DFT results

| crystal | system | theory | remark | core-level Hf 4f7/2 binding-energy shift (relative to the substrate's own line) [eV] |
|---|---|---|---|---|
| a-HfO<sub>2</sub> (6.7 OH/nm²) | surface Hf atom (bonded to 6 O, and to F of the adsorbate; 3.2 Å below the adsorbate-free surface's top heavy atom; one of 2 alike) beside intact adsorbed HfF4, surface concentration Γ = 0.84 nm⁻² | HSE06 ΔSCF on r²SCAN+rVV10 geometries | its lab check passed, but had no case like this; one small patch, and a learned potential made the glass; less sure for a transition metal in a compound | 0.50 |